{"compound": "Pt2FeMn", "space_group": "Pmmm", "method": "DFT (r2SCAN)", "magnetic moment [μB/atom]": 0.00}
{"compound": "Ir2Bi2Te3", "space_group": "R-3m", "method": "r2SCAN+D4", "magnetic moment [μB/atom]": 0.00}
{"compound": "Be7C2N2", "space_group": "Fd-3m", "method": "hybrid DFT (HSE06)", "magnetic moment [μB/atom]": 0.00}
{"compound": "Ga2CuF7", "space_group": "C2/c", "method": "r2SCAN+D4", "magnetic moment [μB/atom]": 0.00}